DFT results

At the PBEsol level, the Bi_Mo defect in CrMoF₆ [R3̄] (1 out of 4) shows a theoretical widest band gap in the vicinity of the Fermi level of 0.636 eV and a theoretical E_LUMO − E_HOMO of 0.636 eV.
According to HSE06, the V_Sn (q = 0) defect (site 3 of 3) in Sn₃GeO₅ [P2₁] (simulation box of 36 atoms) has a theoretical widest band gap in the vicinity of the Fermi level of 2.330 eV and a theoretical E_LUMO − E_HOMO of 2.330 eV.
At the PBEsol level, a (101̄0) slab of UPdIn [P6̄2m] (thickness t = 12.4 Å) shows a surface energy per unit area of 1.55 J m-2.
At the r2SCAN level, a two-dimensional (2D) nanosheet of ordered PtS₀.₅Se₁.₅ [Cm] (layer count 1) shows a theoretical minimum vertical band gap of 1.663 eV.
At the HSE06 level, Pd substituting for In in zinc-blende InP [F-43m] (1 in 16) (remark: doubtful: a hybrid seldom loses a moment, so this one has probably kept a false state from its start) shows a theoretical widest band gap in the vicinity of the Fermi level of 0.720 eV, a theoretical E_LUMO − E_HOMO of 0.000 eV, a total spin magnetic moment of the cell of 0.000 Bohr magnetons and a highest spin magnetic moment among all atomic sites of 0.000 Bohr magnetons. In the lab, undoped InP (F-43m) shows a band gap of 1.35 eV (300 K).
At the HSE06 level, the (001) surface of V7W2Mo2 [C2/m] (17.1 Å film) (remark: doubtful: it includes the strain energy of another functional's geometry) shows a surface energy per unit area of 3.02 J m-2.
At the HSE12 level, a (100) slab of La₂Rh₂In [P4/mbm] (thickness t = 3.8 Å) shows a DOS within ~0.2 eV of E_F of 0.564 states/eV per atom.
At the HSE06+D3(BJ) level, Sb₂SeTe₂ [P2/m] shows an E_form of -0.16 eV atom⁻¹.
According to r2SCAN, rock-salt AgCl has a lattice constant a of 5.541 angstrom, a ρ of 5.596 g/cm^3, a mean NN distance of 2.770 angstrom and a separation of the closest pair of atoms of 2.770 angstrom. Experimentally, it has a = 5.54 Å (fcc) and a density of 5.6 g/cm³ (cerargyrite).
At the PBEsol level, Sc2Hf2N3 [P-1] shows a DOS within ~0.4 eV of E_F of 0.312 states/eV per atom.
At the PBEsol level, Pb₄Sn₄Se₂Te₃S₃ [C2/m] shows an arithmetic mean of the Voigt and Reuss shear moduli of 29.10 GPa, a Young's modulus (Voigt–Reuss–Hill average) of 73.79 GPa, an ω_max(Γ) of the simulation cell of 187.9 1/cm, a Hill-averaged Poisson ratio of 0.268, a polycrystalline longitudinal sound velocity of 3.582 km/s and an isotropic aggregate V_S of 2.017 km/s.
According to HSE06, CsRbAu₂S₄ [P4/m] has an E_form of -0.60 eV atom⁻¹.